Calculated properties

Zn4CdSSe4 [I-4m2] | PET-OMat-S (machine-learned potential) | average volume per atom 24.0 Å³ per atom
NiCuTi4 [P4/mmm], under 4 GPa pressure | MACE-MPA-0 (machine-learned potential) | average volume per atom 14.7 Å³ per atom